When K₂SiP₂ (Ibam) is calculated with r²SCAN, the volume is 27.2 Å³ per atom. We ran r²SCAN on Ca₃Ga₂As₄ (C2/c) and found that its magnetic moment is 0.00 μB per atom. When Tl₃NbSe₄ (I4̄3m) is calculated with HSE06 with spin-orbit coupling, the excess of the least direct gap over the band gap by HSE06 with spin-orbit coupling is 0.17 eV and the narrowing of HSE06's band gap by spin-orbit coupling is 0.36 eV. When Zr₃Te₄S (R3̄m) is calculated with r²SCAN, the density is 6.01 g/cm³, the energy above competing phases is 36 meV/atom, the cohesive energy is 4.87 eV/atom and the states at Fermi level is 0.28 per eV per atom. When Ba₂PbI₆ (P3̄) is calculated with vdW-DF-cx, the magnetic moment is 0.00 μB per atom. When CuNBr (Cmce) is calculated with r2SCAN+rVV10, the computed least direct gap is 2.55 eV. We ran r²SCAN on silver carbonate (P2₁/m) and found that its computed least direct gap is 1.54 eV. We ran r2SCAN+U+rVV10 on vanadium tetrabromide (P4̄3m) and found that its volume is 33.5 Å³ per atom. When divanadium hydride (C222) is calculated with r²SCAN, the density is 5.88 g/cm³, the cohesive energy is 4.08 eV/atom and the states at Fermi level is 0.67 per eV per atom. We ran r2SCAN+U on Cd2Ga3CrO8 (R-3m) and found that its spin polarisation of a current along its best direction is 0.0 %, its largest altermagnetic splitting is 0.00 eV and its mean altermagnetic splitting is 0.000 eV. When Ag2Th2O5 (C2/m) is calculated with r2SCAN+rVV10, the magnetic moment is 0.00 μB per atom. When NbBr4 (C2/m) is calculated with r²SCAN, the computed least direct gap is 1.13 eV.